[r2SCAN] orthorhombic RuScHf (Pmmm), +1.5% uniaxial strain along [010], other dimensions held: DOS within ~0.4 eV of E_F = 0.766 states/eV per atom, strain energy = 2.464 meV atom⁻¹, uniaxial stress (tension positive) = 3.038 GPa
[HSE06] Rh2ZnAuBi8 (I4/mmm): DOS within ~0.4 eV of E_F = 0.287 states/eV per atom
[r2SCAN] tetragonal Al2Ti (I41/amd), +1.5% biaxial strain in the (001) plane: DOS within ~0.4 eV of E_F = 0.422 states/eV per atom, strain energy = 5.064 meV atom⁻¹, average in-plane normal stress (+ tensile, − compressive) = 3.510 GPa
[r2SCAN] monoclinic Co4Ir4Si3Ge (Pm): DOS within ~0.4 eV of E_F = 0.525 states/eV per atom, electron spin polarization in an energy window around E_F = -25.19 %, largest on-site spin moment = 1.509 Bohr magnetons